Simulation summary

Task: estimate the LDA result for CdZnMgO3 in Cm (remark: doubtful: it includes the strain energy of another functional's geometry).
Answer: energy of mixing from MgZn2O3 and MgCd2O3 in the Cm structure 5.855 meV/atom